Simulation summary

crystal; symmetry; system; functional; result
intermetallic Ba2Ca2Mg3Cd; Fmmm; periodic 1/1 multilayer; DFT-PBEsol; density of states within about 0.4 eV of the Fermi level 0.849 states/eV per atom
intermetallic Ta2Co; I4/mcm; -; optPBE-vdW; density of states within about 0.4 eV of the Fermi level 0.921 states/eV per atom
CrCoGe (chromium cobalt germanide); P63/mmc; -; LAK; "density of states within about 0.4 eV of the Fermi level 0.515 states/eV per atom; spin polarisation near the Fermi level 22.66 %; largest spin moment on one atom 2.728 μB"
TaTeS3; Ama2; -; hybrid DFT (HSE06); density of states within about 0.4 eV of the Fermi level 0.217 states/eV per atom